trigonal Ba1 O9 Sn3 Sr2 (P$\bar{3}$m1) was studied in LAK (remark: doubtful: it includes the strain energy of another functional's geometry), where its formation energy referenced to the Pm$\bar{3}$m phases of BaSnO$_{3}$ and SrSnO$_{3}$ equals 2.121 meV per atom.